## TaPd [P4/nmm], (001)-plane biaxial strain: -3%
PBEsol+SOC results
density of electronic states g(E) within roughly 0.2 eV on either side of the Fermi level: 0.581 states/eV per atom